| Compound | System | Theory | Remark | log10 of the pre-exponential factor for the reaction from the adsorbed state in s⁻¹ at 250 °C | Common logarithm of the forward reaction rate coefficient (per second, from the adsorbed state) at 250 °C |
|---|---|---|---|---|---|
| clean Ru(0001) | reaction Hf(NMe2)4 → Hf(NMe2)3* + NMe2* (Hf(NMe2)4 = tetrakis(dimethylamido)hafnium) at a full inhibitor layer of butyltrihydroxysilane (bound by Si(nBu)(OH)3 → SiC4H11O3* + ½ H2; 5.1 per nm²), 1.57 nm² cell, gas at 10 Pa | transition-state theory on r2SCAN+rVV10 | not checked against measurements; a surface atom is drawn up, over an unknown barrier; from a constrained structure, not a true saddle; includes a rearrangement of the surface; the inhibitors move aside, over an unknown barrier; with estimated vibrations | 8.6 | -53.6 |
| clean TiN(100) surface | reaction EtI → C2H4I* + H* (by C-H scission, with the H going to the surface's N; EtI = iodoethane), 1.16 nm² cell, gas at 10 Pa | transition-state theory on r2SCAN+rVV10 | this method missed its lab check on sticking probabilities; a lower path may exist; with estimated vibrations | 12.9 | 3.0 |
| bare Cu(111) | reaction [CH3O3S]* + Hf(NMe2)4 → NMe2* + [CH3O3S]Hf(NMe2)3* (Hf(NMe2)4 = tetrakis(dimethylamido)hafnium) at a full inhibitor layer of methanesulfonic acid (bound by MeSO3H → CH3SO3* + ½ H2; 5.4 per nm²), 1.48 nm² cell, gas at 10 Pa | transition-state theory on r2SCAN+rVV10 | not checked against measurements; a lower path may exist; an inhibitor lifts off the surface, over an unknown barrier; from a constrained structure, not a true saddle; includes a rearrangement of the surface; other bonds change too; the reference layer relaxed to a lower form; the top may be a constrained point on the way into the layer; with estimated vibrations | 9.9 | 1.3 |
| amorphous HfO2 with 6.7 OH per nm² | reaction Hf(NMe2)4 → HfC8H24N4(H)* (in which the surface's O-H bond parts, with what it took from the surface in brackets; Hf(NMe2)4 = tetrakis(dimethylamido)hafnium) at a full inhibitor layer of dichlorodimethylsilane (bound by SiMe2Cl2 + H* → SiC2H6Cl* + HCl; 3.3 per nm²), 1.19 nm² cell, gas at 10 Pa | transition-state theory on r2SCAN+rVV10 | not checked against measurements; one patch of a glass that a learned potential made; with estimated vibrations | 9.8 | 2.5 |